First-principles data

1. orthorhombic Li2Ga (space group Cmcm), Hg replacing Ga (Hg_Ga), 1 out of 12: PBEsol relative change in volume per atom 1.082 %
2. trigonal Cd2STe (space group P3m1), Al replacing Cd (Al_Cd) (next to 1 S and 3 Te), 25% Al substitution: PBEsol (remark: doubtful) relative change in volume per atom -2.103 %
3. hexagonal AgIO3 (space group P63), W replacing I (W_I), 25% W substitution: r²SCAN relative change in volume per atom -4.471 %
4. SbBN2 (space group P3m1), Se substituting for N (site 2 of 4), 25% Se: rev-vdW-DF2 (remark: doubtful) relative change in volume per atom 5.067 %
5. cubic perovskite SrFeO3 (space group Pm-3m), La substituting for Sr, 25% La: PBE (remark: doubtful) relative change in volume per atom 0.151 %
6. orthorhombic WTe2 (space group Pmn21), I replacing Te (I_Te) (site 1 of 4), 12.5% I substitution: PBE+D3(BJ) (remark: doubtful) relative change in volume per atom 2.565 %
7. trigonal Sn2GeGa5 (space group P3m1), As replacing Ga (As_Ga) (next to 7 Ga), 20% As substitution: PBEsol (remark: doubtful) relative change in volume per atom 0.025 %
8. Ga4TeSe2S (space group P3m1), Sn substituting for Ga (site 1 of 4), 25% Sn: PBE+D3(BJ) (remark: doubtful) relative change in volume per atom 0.988 %
9. CoV2O6 (space group C2/m), Mo substituting for V, 1 in 6: PBEsol (remark: doubtful) relative change in volume per atom 2.104 %
10. monoclinic SrZrNb2O8 (space group C2), As replacing O (As_O) (site 1 of 4), 6.25% As substitution: PBE relative change in volume per atom 13.26 %
11. cubic Li3NbS4 (space group P-43m), Cu replacing Li (Cu_Li), 1 out of 12: r²SCAN (remark: doubtful) relative change in volume per atom -2.948 %
12. trigonal CdZn5S3Se3 (space group P3m1), Ga replacing Zn (Ga_Zn) (site 5 of 5), 20% Ga substitution: r²SCAN relative change in volume per atom 3.826 %
13. trigonal Mo3CrN4 (space group P-3m1), In replacing Cr (In_Cr), 1 out of 4: PBE (remark: doubtful) relative change in volume per atom 3.645 %
14. rutile-type SiO2, F replacing O (F_O), 25% F substitution: PBE (remark: doubtful) relative change in volume per atom 61.21 %
15. SnSe2O6 (space group Pa-3), Ge substituting for Sn, 1 in 4: r²SCAN (remark: doubtful) relative change in volume per atom -3.857 %
16. hexagonal IrAl5Cu (space group P-6m2), Au replacing Al (Au_Al) (site 6 of 6), 10% Au substitution: PBE (remark: doubtful) relative change in volume per atom 1.473 %
17. alpha-NaHg, Cd replacing Na (Cd_Na) (14-fold site), 25% Cd substitution: PBE (remark: doubtful) relative change in volume per atom -3.656 %
18. hexagonal W3MoTe8 (space group P-6m2), As replacing Te (As_Te) (site 1 of 4), 12.5% As substitution: r2SCAN+rVV10 (remark: doubtful: the cells may differ in a second way, such as a distortion that only some of them made, so their differences needn't come from the stated change) relative change in volume per atom -3.761 %
19. orthorhombic VMo2NbO8 (space group Pmmm), Bi replacing Mo (Bi_Mo) (site 1 of 2), 25% Bi substitution: PBEsol (remark: doubtful) relative change in volume per atom 6.479 %
20. KNiPS4 (space group P42/mnm), Ba substituting for K, 1 in 4: PBEsol (remark: doubtful) relative change in volume per atom -1.745 %
21. hexagonal Ge3Si3N8 (space group P-6), Sb replacing Ge (Sb_Ge), 1 out of 6: PBEsol (remark: doubtful) relative change in volume per atom 2.508 %
22. Hf2TiVN4 (space group Cmmm), Zr substituting for Hf, 25% Zr: PBEsol (remark: doubtful) relative change in volume per atom 0.624 %
23. tetragonal HfO2, F replacing O (F_O), 25% F substitution: PBE (remark: doubtful) relative change in volume per atom 2.958 %